PBE+D4 gives a two-dimensional crystal of BiSb₃Te₆ (space group Cm) (2 layers) an electron affinity of 4.2 eV.

HSE06@PBE gives a (001)-oriented film of CaCl₂ (about 10 Å thick) an electron affinity of 1.4 eV.